Simulation summary

r2SCAN+rVV10//rev-vdW-DF2 predicts that CH3OH on Cp-precovered Ru(0001) (1.9 Cp/nm²) (supercell area of 1.59 nm²) (remark: the same calculation in rev-vdW-DF2 missed its lab check on clean surfaces; the clean surface's cell may differ in width) has an adsorption energy penalty vs. the clean surface (positive = weaker binding) of 0.16 eV.
r2SCAN+rVV10//rev-vdW-DF2 predicts that CH3 on Cp-precovered Mo(110) (2.3 Cp/nm²) (supercell area of 1.75 nm²) (remark: the same calculation in rev-vdW-DF2 missed its lab check on clean surfaces; the clean surface's cell may differ in width) has an adsorption energy penalty vs. the clean surface (positive = weaker binding) of 0.06 eV.
r2SCAN+rVV10//rev-vdW-DF2 gives NH2 on Cp-precovered Rh(111) (1.3 Cp/nm²) (supercell area of 1.57 nm²) (remark: the same calculation in rev-vdW-DF2 missed its lab check on clean surfaces; the slab's lower magnetic state isn't used; the clean surface's cell may differ in width) an adsorption energy penalty vs. the clean surface (positive = weaker binding) of 0.09 eV.